Hg2Ba3P4 (C2/m)
functional: PBEsol
K_0: 51 GPa

Hf2GaC (P63/mmc)
functional: PBEsol
K_0: 149 GPa

AlGaSc2As4 (Amm2)
functional: PBEsol
K_0: 63 GPa

Ga2In2N3As (Cm)
functional: PET-OMat-S (machine-learned potential)
K_0: 89 GPa